Q: What does r2SCAN + spin-orbit coupling give for CuP10 (P-1) (remark: The undoped crystal's own electrons and holes change the coefficient by 10 μV/K or more up to 10¹⁸ per cm³ at 900 K, and the second set's often at heavier doping and lower temperature too. Those values hang on the gap, and on giving electrons and holes the same relaxation time. r2SCAN usually makes a gap too narrow. HSE06 gives these bands a gap of 1.67 eV)?
A: The thermopower S (undoped, T = 600 K) is -341 uV/K and the thermopower S (undoped, T = 900 K) is -199 uV/K.

Q: What does r2SCAN + spin-orbit coupling give for Cd3MgO4 (Cmmm) (remark: The undoped crystal's own electrons and holes change the coefficient by 10 μV/K or more up to 10¹⁸ per cm³ at 600 K and up to 10¹⁹ at 900 K, and the second set's often at heavier doping and lower temperature too. Those values, of which some even have their sign reversed, hang on the gap, and on giving electrons and holes the same relaxation time. r2SCAN usually makes a gap too narrow. HSE06 gives these bands a gap of 1.33 eV)?
A: The intrinsic a-axis thermopower at 300 K is -627 uV/K, the intrinsic a-axis thermopower at 600 K is -244 uV/K, the intrinsic a-axis thermopower at 900 K is -138 uV/K, the intrinsic Sbb(300 K) is -296 uV/K, the intrinsic Sbb(600 K) is -148 uV/K and the intrinsic Sbb(900 K) is -92 uV/K.

Task: estimate the r2SCAN + spin-orbit coupling result for Ti2Pb3O7 (I4/mmm).
Answer: intrinsic a-axis thermopower at 900 K 92 uV/K and thermoelectric power of the undoped crystal parallel to the c axis at 900 K 1159 uV/K

Q: What does r2SCAN + spin-orbit coupling give for Sn2Ag3Ge3P6 (I-43m) (remark: The undoped crystal's own electrons and holes change the coefficient by 10 μV/K or more up to 10¹⁸ per cm³ at 300 K, up to 10²⁰ at 600 K and up to 10²⁰ at 900 K, and the second set's often at heavier doping and lower temperature too. Those values, of which some even have their sign reversed, hang on the gap, and on giving electrons and holes the same relaxation time. r2SCAN usually makes a gap too narrow. HSE06 gives these bands a gap of 0.49 eV)?
A: The thermopower S (undoped, T = 300 K) is -246 uV/K, the thermopower S (undoped, T = 600 K) is -109 uV/K and the thermopower S (undoped, T = 900 K) is -69 uV/K.

Task: estimate the r2SCAN + spin-orbit coupling result for DySb (Fm-3m) (remark: The undoped crystal's own electrons and holes change the coefficient by 10 μV/K or more up to 10²¹ per cm³ at 300 K, up to 10²¹ at 600 K and up to 10²¹ at 900 K, and the second set's often at heavier doping and lower temperature too. Those values, of which some even have their sign reversed, hang on the overlap, and on giving electrons and holes the same relaxation time. r2SCAN can close a real gap. In the DFT code and without spin-orbit coupling, HSE06 gives these bands no gap).
Answer: thermopower S (undoped, T = 300 K) -7 uV/K, thermopower S (undoped, T = 600 K) -13 uV/K and thermopower S (undoped, T = 900 K) -18 uV/K

Q: What does HSE06 + spin-orbit coupling give for HfS2 (R-3m)?
A: The intrinsic a-axis thermopower at 900 K is -571 uV/K and the thermoelectric power of the undoped crystal parallel to the c axis at 900 K is 857 uV/K.

Task: estimate the HSE06 + spin-orbit coupling result for AlInSe2 (C2/c).
Answer: S (undoped, third-best conducting axis, 300 K) 202 uV/K, S (undoped, third-best conducting axis, 600 K) 146 uV/K and S (undoped, third-best conducting axis, 900 K) 121 uV/K

Q: What does HSE06 + spin-orbit coupling give for Ga2CaAs2 (R-3m)?
A: The intrinsic a-axis thermopower at 300 K is -230 uV/K, the intrinsic a-axis thermopower at 600 K is -189 uV/K, the intrinsic a-axis thermopower at 900 K is -185 uV/K, the thermoelectric power of the undoped crystal parallel to the c axis at 300 K is 415 uV/K, the thermoelectric power of the undoped crystal parallel to the c axis at 600 K is 215 uV/K and the thermoelectric power of the undoped crystal parallel to the c axis at 900 K is 167 uV/K.

Q: What does r2SCAN + spin-orbit coupling give for ZnGa2Te3Se (P1)?
A: The intrinsic S(600 K) along the σ_max axis is -368 uV/K, the intrinsic S(900 K) along the σ_max axis is -279 uV/K, the thermoelectric power of the undoped crystal along its second-best conducting axis at 600 K is -390 uV/K, the thermoelectric power of the undoped crystal along its second-best conducting axis at 900 K is -252 uV/K, the S (undoped, third-best conducting axis, 600 K) is -588 uV/K and the S (undoped, third-best conducting axis, 900 K) is -392 uV/K.

Task: estimate the r2SCAN + spin-orbit coupling result for YPSe4 (P-1).
Answer: intrinsic S(900 K) along the σ_max axis -264 uV/K, thermoelectric power of the undoped crystal along its second-best conducting axis at 900 K -711 uV/K and S (undoped, third-best conducting axis, 900 K) 219 uV/K

Task: estimate the r2SCAN + spin-orbit coupling result for NiZrSi (Pnma) (remark: The undoped crystal's own electrons and holes change the coefficient by 10 μV/K or more up to 10²¹ per cm³ at 300 K, up to 10²¹ at 600 K and up to 10²¹ at 900 K, and the second set's often at heavier doping and lower temperature too. Those values, of which some even have their sign reversed, hang on the overlap, and on giving electrons and holes the same relaxation time. HSE06 gives these bands no gap).
Answer: thermoelectric power of the undoped crystal parallel to the c axis at 300 K -80 uV/K, thermoelectric power of the undoped crystal parallel to the c axis at 600 K -109 uV/K and thermoelectric power of the undoped crystal parallel to the c axis at 900 K -109 uV/K

Task: estimate the r2SCAN + spin-orbit coupling result for GaNa5Ge2 (P2_1/m) (remark: The undoped crystal's own electrons and holes change the coefficient by 10 μV/K or more up to 10¹⁹ per cm³ at 600 K and up to 10²⁰ at 900 K, and the second set's often at heavier doping and lower temperature too. Those values, of which some even have their sign reversed, hang on the gap, and on giving electrons and holes the same relaxation time. r2SCAN usually makes a gap too narrow. HSE06 gives these bands a gap of 0.38 eV).
Answer: thermopower S (undoped, T = 300 K) -501 uV/K, thermopower S (undoped, T = 600 K) -273 uV/K and thermopower S (undoped, T = 900 K) -202 uV/K